Simulation summary

crystal, symmetry, case, experiment, method, remark, result
Tl3SeF, P21/m, "(010) surface, 4.2 Å film", -, AM05, -, electron affinity 1.87 eV
Sc3Zn2In, P4/mmm, -, -, vdW-DF-cx, -, density of states within about 0.4 eV of the Fermi level 0.756 states/eV per atom
Ca6AgGa5, Cmmm, -, -, MACE-MPA-0 (machine-learned potential), -, volume 24.9 Å³ per atom
B2 VRu, Pm-3m, "Cu substituting for V, 6.25% Cu", -, r2SCAN, -, lattice constant a 2.983 Å; mean distance from the doped site to its 8 nearest neighbours 2.626 Å; change in volume per atom -0.357 %
VNiGe, "P21/m, no. 11", "(010) surface, 10.1-Å-thick slab", -, HSE06, -, density of states within about 0.2 eV of the Fermi level 0.499 states/eV per atom
Sc3O, "P63/mcm, no. 193", "neutral Sc monovacancy (VSc), supercell of 24 atoms", -, PBEsol, -, density of states within about 0.4 eV of the Fermi level 1.111 states/eV per atom
Pd5SnTe2, I4/mmm, -, -, optB88-vdW, -, density of states within about 0.2 eV of the Fermi level 0.360 states/eV per atom
Mg3Zn2SSe4, C2, -, -, AK13, -, hole mass (harmonic mean over directions) 0.707 m_e
ordered Hg0.5Zn0.5Se, "Cm, no. 8", "(010) surface, 8.3-Å-thick slab", -, HISS, -, ionization potential 6.36 eV
BaCaZnIn, "F-43m, no. 216", "(110) surface, 8.3-Å-thick slab", -, PBEsol, -, calculated band gap 0.00 eV
GaAl2P2As, "I-4m2, no. 119", -, -, LDA, -, shear modulus (Hill average) 46.65 GPa; Young's modulus (Hill average) 118.5 GPa; elastic constant C11 157.8 GPa; elastic constant C12 35.59 GPa
LaAgSeTe, P21/c, "neutral Se-on-Te antisite, 32-atom cell, from the pure elements", -, LDA, doubtful: it includes the strain energy of another functional's geometry, formation energy -0.11 eV
β-tridymite SiO2, "P63/mmc, no. 194", -, "SiO2 (alpha, P3121): formation enthalpy -910.94 kJ/mol (298 K)", SevenNet-l3i5+D3(BJ) (machine-learned potential), -, formation energy -2.78 eV per atom
La4SnSbSe2, "P2/m, no. 10", "neutral Sb-on-Se antisite defect (SbSe) (site 2 of 2), supercell size: 32 atoms, reference: pure elements", -, r2SCAN, doubtful, formation energy 1.60 eV
U2Ir2Sn, "P4/mbm, no. 127", -, -, r2SCAN, -, net magnetic moment 0.77 μB per atom
GaBAsSb, "Pmm2, no. 25", "neutral Sb-on-Ga antisite defect (SbGa), supercell size: 32 atoms, reference: pure elements", -, PBEsol, -, formation energy 2.33 eV
MnAgIn2Se4, "I-42m, no. 121", "P-for-Se substitution (PSe), substituted fraction x = 1/16", -, r2SCAN, -, lattice constant a 6.162 Å; lattice constant c 11.78 Å; mean distance from the doped site to its 4 nearest neighbours 2.468 Å; change in volume per atom -1.764 %
Ca2MgS3, "P-3m1, no. 164", "(11-20) surface, 9.7-Å-thick slab", -, HISS, -, calculated band gap 3.45 eV
Mn4FePtNi4, "P4mm, no. 99", "(110) surface, 6.1-Å-thick slab", -, HSE06, -, calculated band gap 0.00 eV
WP2, C2/m, "neutral C interstitial, 36-atom cell", -, HSE06, -, density of states within about 0.4 eV of the Fermi level 0.199 states/eV per atom
AlB2N3, "P-4m2, no. 115", "Si-for-B substitution (SiB) (site 2 of 2), x_Si = 12.5%", -, HSE06, -, calculated widest gap near the Fermi level 3.511 eV; calculated gap between filled and empty levels 0.000 eV
In4NAs3, "P-4m2, no. 115", "neutral In monovacancy (VIn) (next to 4 As), supercell size: 32 atoms, reference: pure elements", -, PET-OMat-S (machine-learned potential), -, formation energy 2.70 eV
Pt3Se4, "I41/amd, no. 141", "Cu-for-Pt substitution (CuPt) (6-fold site), substituted fraction x = 1/12", -, TM, -, density of states within about 0.4 eV of the Fermi level 0.400 states/eV per atom
ThZr2O6, C2/m, -, -, PBEsol, -, mean electronic relative permittivity 4.529; long-wavelength refractive index (mean over directions) 2.128